Simulation summary

1. HfZrO$_4$ in Pc, no. 7, Y$_{Hf}$-H$_{i}$ pair, polar orthorhombic phase, Hf and Zr in alternate (001) planes, charge -1, spin 1/2, about C1 symmetry, nucleus: Y with 7 O at 2.16 to 2.38 Å and 1 H at 2.41 Å, part of the defect, 3.39 Å from the atom with the most spin: r2SCAN on HSE06 geometries (remark: hardly checked against measurements for such a metal; this charge is never the stable one; the isotropic part lacks core polarization) isotropic part of the ⁸⁹Y hyperfine tensor 2.81 MHz, axial component b of the ⁸⁹Y hyperfine tensor (where A∥ = a + 2b) -0.58 MHz
2. WCl$_5$(g) + 5/4 N$_2$H$_4$(g) → W(s) + 5/4 N$_2$(g) + 5 HCl(g): optB88-vdW//rev-vdW-DF2 (remark: this method missed its lab check, putting depositions too far uphill) electronic contribution to the reaction energy 0.65 eV, Gibbs free energy of reaction at 200 °C and 1 bar partial pressure of each gas -2.44 eV, Gibbs free energy of reaction at 300 °C and 1 bar partial pressure of each gas -2.95 eV, Gibbs free energy of reaction at 400 °C and 1 bar partial pressure of each gas -3.48 eV
3. 3C-SiC in F-43m, no. 216, W$_{Si}$ center, 3C polytype, charge +1, spin 1/2, about D2d symmetry, nucleus: Si with 4 C at 1.88 to 1.89 Å, 4.36 Å from the atom with the most spin, mean of 4 alike: hybrid DFT (HSE06) atomic spin population (Voronoi partitioning) 0.000 electrons
4. the reaction SiCH3* + H* → CH4* + Si* on Si-terminated tetragonal MoSi2(112) precovered with 14.5 O per nm², 1.24 nm² cell: harmonic transition-state theory on rev-vdW-DF2 (remark: this method missed its lab check on clean surfaces' barriers; the surface itself rearranges; the layer rearranges into a higher form than its reference, and a lower one may exist; the layer has a lower arrangement that the search missed; may include a further rebuilding of the surface) log10(k$_{rev}$/s⁻¹) at 300 °C, per site at unit coverages -3.4
5. H-passivated Ge(111) slab, one H per top Ge atom, with 2.4 HCl per square nanometre adsorbed on it, A = 1.25 nm² per surface cell: HSE06//r2SCAN+rVV10 (remark: a rebuilt layer, which a real surface needn't reach; r2SCAN+rVV10 missed its lab check on level shifts) valence band maximum of the slab's upper half relative to vacuum -5.51 eV, E$_{LUMO}$ − E$_{vac}$ for the upper half of the slab -4.23 eV
6. MoO$_2$(C5H7O2)2 on the Mo(321) surface precovered with 5.4 Al per nm², 1.67 nm² cell, acac: acetylacetonate: rev-vdW-DF2 smallest bond length between O of the adsorbate and Al of the surface 1.80 angstrom, carbon–hydrogen bond length in the adsorbate 1.17 angstrom, length of the longest C-C bond within the adsorbed species 1.50 angstrom, longest Mo–O bond in the adsorbed species 2.15 angstrom, longest C–O bond in the adsorbed species 1.41 angstrom
7. diamond cubic Si in Fd-3m, no. 227, S$_{Si}$ center, charge +1, spin 1/2, about Td symmetry, nucleus: Si with 4 Si at 2.35 to 2.37 Å, 3.77 Å from the atom with the most spin, mean of 12 alike: PBEsol on HSE06 geometries atomic spin population (Voronoi partitioning) 0.009 electrons
8. PtAl2 in Fm-3m, free-standing 1.88 nm thick (110) film, 9 atomic layers, 300 K, current along [1-10]: PBEsol + non-self-consistent spin-orbit coupling on rescaled r2SCAN geometries (remark: not checked against measurements) ballistic conductance per width G/W at -0.2 eV relative to the Fermi level 14.3 G₀/nm, ballistic conductance per width G/W at -0.1 eV relative to the Fermi level 14.8 G₀/nm, ballistic conductance per width G/W at +0.1 eV relative to the Fermi level 14.9 G₀/nm, ballistic conductance per width G/W at +0.2 eV relative to the Fermi level 14.5 G₀/nm